At the rev-vdW-DF2 level, SiHSiH adsorbed on Rh(111) (remark: some starts fell apart, so it may be short-lived) shows a d_min(Si–Rh), adsorbate Si to surface Rh of 2.21 Å, an intra-adsorbate Si–H bond length of 1.50 Å and a length of the Si–Si bond in the adsorbed state of 2.46 Å.
At the rev-vdW-DF2 level, SiFCH3 adsorbed on RhSi(011) (MnP type, b < a < c setting) with Si termination shows a d_min(Si–Rh), adsorbate Si to surface Rh of 2.34 Å, an intra-adsorbate C–H bond length of 1.10 Å, an intra-adsorbate C–Si bond length of 1.87 Å and an intra-adsorbate Si–F bond length of 1.63 Å.